Computed values

At the r²SCAN with HSE06 band edges level, Sc_i in MgAgAs-type ScAuSn (in the growth that favours it most) (remark: further charges may be stable) shows a formation energy with Fermi level in mid gap of 2.47 eV.

According to r²SCAN with HSE06 band edges, S_i in cubic cadmium(II) sulfide [F-43m, cubic] (in the growth that favours it most) has a formation energy with Fermi level in mid gap of 1.61 eV.

According to r2SCAN, Li3NbO4 [I-43m] has a nearest neighbours (Nb–O) of 1.88 Å and a nearest neighbours (Li–O) of 2.05 Å.

At the r²SCAN+rVV10 level, paired Al-on-Ga and Ga-on-Al antisites in ordered Ga0.25Al0.75Sb [P-43m, cubic] (charge: 0) shows an energy to exchange two nearby atoms of -0.01 eV.